Crystal	System	Theory	Remark	Result
amorphous SiO2 with 4.1×10¹⁴ OH/cm²	H2O adsorbed on a full inhibitor layer of (dimethylamino)dimethyl(octyl)silane (bound by SiMe2(nOct)(NMe2) + H* → SiC10H23* + C2H7N; 2.8 per nm²), cell footprint 1.45 nm², gas pressure set to 10 Pa	transition-state theory on rev-vdW-DF2//r²SCAN+rVV10	r2SCAN+rVV10 missed its lab check on layers' densities and losses; one patch of a glass that a learned potential made; the reference surface relaxed to a lower form; the slab has a lower form	log10 of the equilibrium site occupancy (fraction of sites) by the intact molecule at 250 °C, neglecting reactions -8.2
amorphous HfO2 with 6.7×10¹⁴ OH/cm²	reaction [C6H4N3]* + HfCp(NMe2)3 → NMe2* + [C6H4N3]Hf(C5H5)(NMe2)2* (HfCp(NMe2)3 = (cyclopentadienyl)tris(dimethylamido)hafnium) at a full inhibitor layer of benzotriazole (bound by benzotriazole + OH* → C6H4N3* + H2O; 4.2 per nm²), cell footprint 1.19 nm², gas pressure set to 10 Pa	transition-state theory on optB88-vdW//r²SCAN+rVV10	not checked against measurements; a higher saddle may lie on the way; a product has no bond to the surface, and might desorb; from a constrained structure, not a true saddle; one patch of a glass that a learned potential made; with estimated vibrations	base-10 logarithm of the reverse rate coefficient in s⁻¹ at 250 °C -11.1
pristine W(110)	reaction C6H13F3NSi* → C3H4F3* + C3H9NSi* at a full inhibitor layer of (dimethylamino)dimethyl(3,3,3-trifluoropropyl)silane (bound by SiMe2(C2H4CF3)(NMe2) → SiC6H13NF3* + CH3*; 1.3 per nm²), in-plane cell area 1.48 nm²	rev-vdW-DF2//r²SCAN+rVV10	r2SCAN+rVV10 missed its lab check on layers' densities and losses	activation energy (E_act) 0.68 eV
pristine Ru(0001)	reaction HfCl4 → HfCl3* + Cl* at a full inhibitor layer of ethanol (bound by EtOH → C2H5O* + ½ H2; 5.7 per nm²), cell footprint 1.57 nm², gas pressure set to 10 Pa	transition-state theory on r²SCAN+rVV10	not checked against measurements; a higher saddle may lie on the way; from a constrained structure, not a true saddle; the inhibitors move aside, over an unknown barrier; the top may be a constrained point on the way into the layer; with estimated vibrations	log10(k/s⁻¹) from the adsorbed state at 250 °C 6.7
wurtzite CoO(0001) with 5.7 bridging OH per nm² (a model of cobalt's native oxide)	reaction Ru(EtCp)2 → C14H17Ru* + H* (by C-H scission, and then H2O leaves to the gas; Ru(EtCp)2 = bis(ethylcyclopentadienyl)ruthenium) at a full inhibitor layer of (dimethylamino)trimethylsilane (bound by SiMe3(NMe2) + H* → SiC3H9* + C2H7N; 2.8 per nm²), 1.40 nm² cell, gas at 10 Pa	transition-state theory on r²SCAN+rVV10	not checked against measurements; from a constrained structure, not a true saddle; the highest top is that of the by-product's leaving; the true top may be higher; with estimated vibrations	log10 of the site-normalized net reaction rate in s⁻¹ at 150 °C, with competing channels neglected -29.1; log10 of the site-normalized net reaction rate in s⁻¹ at 250 °C, with competing channels neglected -23.7; log10 of the site-normalized net reaction rate in s⁻¹ at 350 °C, with competing channels neglected -20.1
bare Cu(111)	reaction [C4H9S]* + Ru(C6H6)(chd) → [C4H9S]Ru(C6H6)* + chd (Ru(C6H6)(chd) = (benzene)(1,3-cyclohexadiene)ruthenium) at a full inhibitor layer of butanethiol (bound by BuSH → C4H9S* + ½ H2; 6.1 per nm²), 1.48 nm² cell	optB88-vdW//r²SCAN+rVV10	not checked against measurements; from a constrained structure, not a true saddle	transition-state energy relative to the separated reactants 7.47 eV; activation barrier from the adsorbed state 8.00 eV
β-Si3N4(0001) terminated with 6.0 Cl/nm² and 6.0 NH/nm²	reaction Ru(tmm)(CO)3 → Ru(tmm)(CO)2* + CO (Ru(tmm)(CO)3 = tricarbonyl(trimethylenemethane)ruthenium), in-plane cell area 1.50 nm²	r²SCAN+rVV10	-	newly formed Ru-Cl bond length in the product 2.61 Å
Co(0001), with a full layer of H in fcc hollows	reaction MoO2Cl2 → MoO2Cl* + Cl*, 0.84 nm² cell	RPBE//r²SCAN+rVV10	r2SCAN+rVV10 missed its lab check on barriers; an unconfirmed saddle	activation barrier from the adsorbed state 2.09 eV; transition-state energy relative to the separated reactants 2.35 eV